Computed values

Calculations on Ta2NbRu (P4/mmm) (ε_biax = -2.25% in the (100) plane) with r²SCAN yield a cell volume per atom of 16.3 A^3/atom.